Simulation summary

We ran harmonic transition-state theory on RPBE//rev-vdW-DF2 on the reaction SiH3N(CH3)2* → SiH2N(CH3)2* + H* on Ni/Si-terminated NiSi(111) precovered with 2.6 Si per nm² (1.16 nm² cell) (remark: the saddle is mainly another motion than the bond's breaking; may be too fast, as any rise to the separated fragments isn't counted; the reactant is unbound in this method, so this means little) and found that its log10 of the forward rate constant in s⁻¹ (200 °C) is 7.1, its log10 of the forward rate constant in s⁻¹ (300 °C) is 8.0 and its log10 of the forward rate constant in s⁻¹ (400 °C) is 8.7. We ran RPBE-D3//r2SCAN+rVV10 on Si(100)-(2×1) with one H on each dimer atom and adsorbed WCl₆ (adsorbed without dissociation, 0.85/nm²) (remark: not checked against measurements; the gap nearly closes, so it's sensitive to the cell and method) and found that its adsorption energy (negative if bound) is -0.58 eV. We ran rev-vdW-DF2 on a bilayer of α-In2Se3-type Ga2Se3 (fourfold side up) on α-In2Se3-type Ga2Se3 (fourfold side down) sliding from AbBcA BcAaB to AbBcA CaBbC stacking (sites labeled bottom to top, uppercase for anions and lowercase for cations) (remark: not checked against measurements; sensitive to the choice of valence shells; a change to the β form may be easier than sliding) and found that its sliding barrier (out of AbBcA BcAaB stacking) is 27.34 meV per unit cell, its sliding barrier per area (out of AbBcA BcAaB stacking) is 2.177 meV/Å² and its sliding barrier (out of AbBcA CaBbC stacking) is 10.66 meV per unit cell. We ran optB88-vdW//rev-vdW-DF2 on the reaction MoH2Cp2* → MoH2(Cp)* + (Cp)* on Mo(110) precovered with 4.6 H per nm² (surface cell area 1.75 nm²) (remark: the same calculation in rev-vdW-DF2 missed its lab check on clean surfaces' barriers; the clean surface was searched harder than the layer; the clean surface's value is doubtful) and found that its energy of the transition state less that on the clean surface, both relative to the gas is 0.08 eV. When the dissociation of gaseous SnFI₂⁺ into SnFI and I⁺ is calculated with ωB97M-V//ωB97X-D3(BJ) (remark: not checked against measurements), the dissociation energy at 0 K is 2.86 eV. When one impact of a neutral 4 eV Xe atom on bare (111) face of Pt (45° off-normal incidence, aimed along a line 1.59 Å from one top-layer Pt atom and 1.69 Å from another, substrate temperature 0 K, depths relative to the highest substrate atom, negative above it) is calculated with r2SCAN molecular dynamics (remark: one trajectory, not a mean), the gain in potential energy (at 1.3 fs) is -0.07 eV, the gain in potential energy (at 27.2 fs) is -0.10 eV, the gain in potential energy (at 53.6 fs) is -0.11 eV, the gain in potential energy (at 80.2 fs) is 0.02 eV, the gain in potential energy (at 107.7 fs) is 0.48 eV and the gain in potential energy (at 137.3 fs) is 1.44 eV. When adsorbed AsH₃ on the hydroxylated (1̄11) surface of monoclinic ZrO₂, with 4.5 bridging OH groups per nm² (adsorbed without dissociation, 0.75/nm²) is calculated with HSE06-D3//r2SCAN+rVV10 (remark: not checked against measurements), the adsorption energy (negative if bound) is -0.68 eV. We ran r2SCAN+rVV10 on polar orthorhombic (Pca21) HfO2 with Ba on 9.38% of the cation sites and compensating vacancies on 4.69% of the O sites (stress-free, one quasi-random Hf29Ba3O61 cell, uniform polarization reversal through the tetragonal structure) (remark: not checked against measurements; a more distorted form of the stress-free polar phase is lower; the tetragonal structure is no minimum here, so the path may pass by others) and found that its switching barrier is 68.7 meV per formula unit, its energy of the reversed state relative to the start, with the dopants left in place is 58.7 meV per formula unit and its spontaneous polarization (half the charge switched along c) is 39.8 μC/cm². When the reaction Mo(cht)(CO)3 → Mo(cht)(CO)2* + CO (Mo(cht)(CO)3 = tricarbonyl(cycloheptatriene)molybdenum) at a full inhibitor layer of aniline (bound by aniline + OH* → C6H6N* + H2O; 4.5 per nm²) on a-Al₂O₃ with an OH site density of 7.2 sites/nm² (1.11 nm² periodic slab, gas held at 10 Pa) is calculated with transition-state theory on optB88-vdW//r2SCAN+rVV10 (remark: not checked against measurements; a structure isn't fully relaxed; from a constrained structure, not a true saddle; one patch of a glass that a learned potential made; other bonds change too; the final products' energy is unknown; the slab has a lower form; with estimated vibrations), the log10 of the net rate per site in s⁻¹, ignoring competing reactions (150 °C) is -100.1, the log10 of the net rate per site in s⁻¹, ignoring competing reactions (250 °C) is -81.4 and the log10 of the net rate per site in s⁻¹, ignoring competing reactions (350 °C) is -68.7. We ran r2SCAN+rVV10 on O2 adsorbed on bare C54-TiSi2(001) (coverage 0.64 per nm², intact) (remark: the thin slab distorts; the surface is metastable, as it has a lower form; at best metastable, as a reacted form is lower in r2SCAN+rVV10) and found that its shortest bond from adsorbate O to surface Ti is 1.89 Å, its shortest bond from adsorbate O to surface Si is 1.73 Å and its largest change in O-O bond length on adsorption is 0.241 Å. When the gas-phase dissociation MoEtCl4 → MoCl4 + C2H5 is calculated with PBE0-D3(BJ)//ωB97X-D3(BJ) (remark: not checked against measurements), the bond dissociation energy at 0 K is 0.90 eV. We ran RPBE ΔSCF on r2SCAN+rVV10 geometries on a surface Al atom (bonded to 12 Al; 2.3 Å below the surface's top heavy atom; one of 16 alike) of Al(111) (clean surface) (remark: its lab check passed, but had no case like this) and found that its core-level Al 2p3/2 binding energy (from the Fermi level, calibrated to one measured line) is 72.63 eV and its core-level Al 2p3/2 binding-energy shift (relative to the substrate's own line) is -0.01 eV. When electron-attachment-induced CO loss from gas-phase MoCl₂(CO) giving MoCl₂⁻ is calculated with r2SCAN-D4//ωB97X-D3(BJ) (remark: not checked against measurements; a ground state's spin is unsure), the thermochemical threshold energy at 0 K is -1.03 eV. We ran HSE06-D3//r2SCAN+rVV10 on Cl₂ adsorbed on the clean β-Ga₂O₃(010) surface (coverage 0.73 per nm², reacted: split into Cl (on O) and Cl (on Ga), 1 Cl-Cl bond opened) (remark: not checked against measurements; the surface is metastable, as it has a lower form; other products may be lower) and found that its reactive adsorption energy from the gas (negative if exothermic) is -1.94 eV. When surface-bound SiFI₃ on (101̄1)-oriented hexagonal MoSi₂ with silicon termination is calculated with rev-vdW-DF2, the zero-point energy change on adsorption is 0.02 eV, the net Bader charge on the adsorbate is 0.02 e, the work function change on adsorption (one adsorbate per 1.07 nm²) is 0.02 eV and the highest harmonic wavenumber of the adsorbate is 857 cm-1. When the initial uptake of tricarbonyl(trimethylenemethane)ruthenium after the inhibitor hexafluoroacetylacetone (enol) (100 Pa; a full layer wherever it stays) on adsorbate-free TiN(100) paired with non-crystalline SiO₂ bearing 4.1 OH per square nanometre (under 10 Pa of precursor) is calculated with transition-state theory on rev-vdW-DF2//r2SCAN+rVV10 (no better than guessing on published processes) (remark: this method missed its lab check on sticking probabilities; first steps on ideal surfaces, not a film's selectivity; one patch of a glass that a learned potential made; the reference surface relaxed to a lower form; the slab has a lower form; this approach missed its lab check on selectivity; uptake on TiN(100) may be too low), the log10 of the uptake rate on TiN(100) over that on SiO2 (150 °C) is -42.6. When hydrogen interstitial close to the amorphous Al₂O₃/amorphous InGa₃Zn₂O₈ interface (within amorphous InGa₃Zn₂O₈, 0.9 Å off interface 1, attached to 1 O in charge state q = +1, to 1 Ga and 1 Zn in charge state q = -1) is calculated with HISS (remark: one site in one model; one charge is only metastable; the glass itself may hold the carrier; its depth differs with its charge; the same calculation in HSE06 missed its lab check), the transition level above valence band of amorphous InGa3Zn2O8 (+1/-1) is 4.32 eV. When a Zn atom (neighbours O at 1.99, 1.99, 2.07, 2.16 and 2.43 Å; nearest metal Ga at 2.75 Å) in amorphous In-Ga-Zn oxide (In:Ga:Zn = 2:2:1) (defect-free, quenched sample 6) is calculated with LAK ΔSCF on r2SCAN geometries (remark: not checked against measurements; a learned potential made the glass), the core-level Zn 2p binding-energy shift (relative to its element's mean in the defect-free film) is 0.16 eV. We ran r2SCAN on r2SCAN+rVV10 geometries on a Cl atom (in ClMoO2; bonded to Mo) of reacted MoO2Cl2 (split into ClMoO2 (on Hf and O) and Cl (on Hf)) on amorphous HfO₂ with 6.7 F atoms/nm² (0.84 nm⁻² coverage) (remark: one small patch, and a learned potential made the glass; the surface is metastable, as it has a lower form; other products may be lower) and found that its Bader charge of Cl (ground state) is -0.44 e, its Bader charge of Cl (with the core hole, counting its charge) is 0.16 e and its adsorbate's gain of Bader electrons with the core hole (which overstates the charge transfer) is 0.28. When the Si adatom on Rh(100) (1.7 Si atoms per nm², energetically preferred site) is calculated with BEEF-vdW on rescaled rev-vdW-DF2 geometries (remark: the same calculation in rev-vdW-DF2 missed its lab check on pure metals), the adsorption energy (Si taken from solid Si, negative if exothermic) is -1.80 eV. When the reaction Ru(CO)3(tmm·H)* + H2 → Ru(CO)2(tmm·H)(H2)* + CO on methylated amorphous SiO2 (a model of SiOCH), with 2.8 Si-CH3 and 1.4 OH per nm², carrying the product of O-H* + Ru(tmm)(CO)3 → O-Ru(CO)3(tmm·H)* (1.45 nm² cell) is calculated with r2SCAN+rVV10 (remark: not checked against measurements; a lower path may exist; one patch of a glass that a learned potential made; the precursor's own reaction is doubtful; the slab may have a lower form), the activation barrier (from the adsorbed state) is 1.59 eV and the transition-state energy (relative to the separated reactants) is 1.53 eV. We ran HSE06 + Boltzmann transport with a constant mean free path on NbOsTe4 [Pmn21] (r2SCAN structure, axes a < b < c) (remark: the same calculation in r2SCAN missed its lab check; without dispersion, so weakly bound layers or chains may lie too far apart; so anisotropic that a polycrystal's value can lie far from the mean) and found that its apparent carrier density from the size of the mean Hall coefficient at 295 K is 0.230 ×10²² cm⁻³ and its Hall mobility at 295 K per nm of mean free path is 4.69 cm²/(V s). We ran r2SCAN+rVV10 on the reaction Si-O + H2O → Si-OH + H-O of one molecule with one Si-O bond in amorphous-phase La₂Si₂O₇ (one reaction site chosen for a low transition state: 1.59 Å bond, attacked Si 4-fold coordinated by O, leaving O linked to 1 Si and 2 La, making angles of 105° and 141° with the bond) (remark: a learned potential made the glass; other bonds change too; the attacked bond doesn't fully break) and found that its zero-point correction to the reaction energy (from the free gas and the empty glass) is 0.12 eV. When polar orthorhombic (Pca21) Hf0.5Zr0.5O2 with Gd on 6.25% of the cation sites and compensating vacancies on 1.56% of the O sites ((111) film at -1% biaxial strain, one quasi-random Hf15Zr15Gd2O63 cell, uniform polarization reversal through the tetragonal structure) is calculated with DFT-LDA (remark: the same calculation in r2SCAN+rVV10 missed its lab check; the tetragonal structure is distorted; real films switch at far lower fields), the intrinsic coercive field from the path's steepest slope (forward) is 8.4 MV/cm and the intrinsic coercive field from the path's steepest slope (backward) is 7.8 MV/cm.